Ga₄GeSb₂Se [I4̄2m, No. 121] / r2SCAN meta-GGA / elastic shear modulus 34 GPa / Young's modulus (Y) 85 GPa
Ti8Si [C2/m] / r2SCAN meta-GGA (remark: the magnetic order is undecided) / net magnetic moment μ 0.0 Bohr magnetons per atom
ScTi₇Nb₈C₁₆ [P1̄, No. 2] / r2SCAN meta-GGA / density ρ 6.30 g/cc / energy above the lowest-energy combination of other phases 11 meV atom⁻¹ / E_coh 7.39 eV atom⁻¹ / Fermi-level density of states 0.29 per eV per atom
Sr₆MgHf(BO₃)₆ [R3̄, No. 148] / r2SCAN meta-GGA / net magnetic moment μ 0.0 Bohr magnetons per atom
Ca₂Ni₇AlP₃ [I4̄m2, No. 119] / r2SCAN meta-GGA / heat of formation -0.8 eV atom⁻¹
Mn₃(PO₄)₂ (manganese(II) phosphate) [P2₁/c, No. 14] / r2SCAN+rVV10 / heat of formation -2.3 eV atom⁻¹; vs expt.: Mn3(PO4)2 (phase not stated): formation enthalpy = -771 kcal/mol (298 K, precipitated)
InAsSe [C2/m, No. 12] / optB86b-vdW / net magnetic moment μ 0.0 Bohr magnetons per atom
Bi₇CrSi₈O₂₈ [P1, No. 1] / r2SCAN meta-GGA (remark: the magnetic order is undecided) / net magnetic moment μ 0.1 Bohr magnetons per atom
Ag4TeSe5 [I4/m] / r2SCAN meta-GGA / bulk modulus B_0 68 GPa
HfTaSe [P4/nmm, No. 129] / optB86b-vdW / density ρ 12.32 g/cc / energy above the lowest-energy combination of other phases 49 meV atom⁻¹ / Fermi-level density of states 0.66 per eV per atom
Ag₂Ga₂TeSe₃ [C2, No. 5], neutral point defect V_Ag, silver-rich environment / r2SCAN meta-GGA / formation enthalpy 0.6 eV
HfFe₆Ge₄Si₂ [P6/mmm, No. 191] / r2SCAN meta-GGA / elastic shear modulus 97 GPa / Young's modulus (Y) 241 GPa
KBa4O5 [Immm] / r2SCAN+rVV10 (remark: the magnetic order is undecided) / maximum on-site magnetic moment 0.23 μ_B / μ_0M 0.06 T / magnitude of the spin polarisation of the Fermi-level density of states 97 % / ferromagnetic stabilization energy relative to the lowest competing magnetic order 0.0 meV per magnetic atom
Rh2Cd2B [Cmcm] / r2SCANh / calculated energy gap 0.0 eV
C14 ZrAl2 [P63/mmc], (10-10) surface / r2SCAN meta-GGA (remark: on (10−10), with the saddle 0.03 eV below the gas) / dissociative adsorption barrier of gas-phase H₂ (r2SCAN) 0 eV
Cu2ZnSiSeS3 [Cm] / the study of doping limits (r2SCAN+rVV10, against HSE06's band edges) / E_C − E_F at the n-type doping limit 1.50 eV / p-type pinning energy relative to the VBM 0.17 eV / lesser of the p-type doping limit above E_V and the n-type doping limit below E_C 0.17 eV